Simulation summary

Compound & Symmetry & Method & Estimated photon energy of the 5d–4f luminescence of divalent europium [eV] \\
\hline
Rb₆Ba₃P₄S₁₆ & I-4c2 & an estimate of Eu²⁺'s light (r2SCAN+U ΔSCF and a learned potential's force constants, scaled to measurement) & 2.22 \\
strontium thioaluminate & I-4 & an estimate of Eu²⁺'s light (r2SCAN+U ΔSCF and a learned potential's force constants, scaled to measurement) & 2.69 \\
RbKSi₂H₆ & R-3m & an estimate of the light of Eu²⁺ (r2SCAN+U ΔSCF, scaled to measurement, and a learned potential's force constants for a structure that it relaxed and DFT didn't) & 2.12 \\
PbFCl-type barium hydride bromide & - & an estimate of Eu²⁺'s light (r2SCAN+U ΔSCF and a learned potential's force constants, scaled to measurement) & 2.27 \\